gallium vacancy near the interface of Al2O3 with the As-terminated (001) surface of In0.5Ga0.5As, distance from interface 1 5.4 Å, within In0.5Ga0.5As, upper (001) face ending in As and adjoining Al2O3
functional: TASK
remark: one site in one model; a metastable level in HSE06; the same calculation in HSE06 missed its lab check
ε(-1/-2) − E_VBM, In0.5Ga0.5As: 0.28 eV
ε(-2/-3) − E_VBM, In0.5Ga0.5As: 0.45 eV